First-principles data

Compound & Space group & Method & Enthalpy of mixing ΔH_mix from the Fd-3m end members Cd2SnO4 and Cd2SiO4 [meV per atom] \\
\hline
Cd4SnSiO8 & F-43m & BLYP & 21.00 \\